Computed values

## InS (space group P6_3/mmc)
r²SCAN+rVV10+SOC results
directionally averaged hole effective mass (harmonic mean): 0.337 m₀
Hill-averaged shear modulus GH: 17.24 GPa
Young's modulus (Voigt–Reuss–Hill average): 43.77 GPa
elastic constant C11: 81.64 GPa
elastic constant C12: 28.65 GPa

## ordered Cd0.25Zn0.75Te (space group P3m1), +2.4% biaxial strain in the (0001) plane, other dimensions held
DFT (PBEsol) results
directionally averaged hole effective mass (harmonic mean): 0.199 m₀
E_strained − E_unstrained: 10.34 meV per atom
mean in-plane stress σ∥ (positive = tensile): 2.355 GPa